First-principles data

Formula	Space group	Method	Remark	Top optical phonon [cm⁻¹]
InGaBi2	P3m1	PET-OMAD-S (machine-learned potential)	without LO-TO splitting	165
CaAl₂PbSi	P3m1	DFT (PBE)	without LO-TO splitting	322
ordered In₀.₅Ga₀.₅Se	P6₃mc	r2SCAN+D4	without LO-TO splitting	270
Ga₃AlAs₂Bi₂	Cm	PET-MAD-S 1.6+D3(BJ) (machine-learned potential)	without LO-TO splitting	343
Ta2AsP	P-6m2	SevenNet-l3i5 (machine-learned potential)	without LO-TO splitting	342
PtCu₂Al₂	C2/m	EAM (force field)	without LO-TO splitting	311
KAgIn₂Se₂	P3̄m1	SevenNet-0 (machine-learned potential)	without LO-TO splitting	165
MnFe₂Co	P4mm	PET-OMat-S (machine-learned potential)	without LO-TO splitting	277
Co2PtCu	Pmmm	PET-OMat-S (machine-learned potential)	without LO-TO splitting	245
TiW₄	R3̄m	EAM (force field)	without LO-TO splitting	303
CaZrAl₂Pb₂	I4mm	PET-MAD-S 1.6 (machine-learned potential)	without LO-TO splitting	276
ordered InTe₀.₅Se₀.₅	R3m	MACE-MPA-0+D3(BJ) (machine-learned potential)	without LO-TO splitting	206